Simulation summary

Task: estimate the r2SCAN meta-GGA result for tetragonal P1 V1 Zr1 (space group I4/mmm).
Answer: DOS within ~0.2 eV of EF 0.525 states/eV per atom

Task: estimate the HSE06 hybrid DFT result for monoclinic H1 I1 K2 S1 (space group P2₁/m).
Answer: calculated E_gap 4.61 eV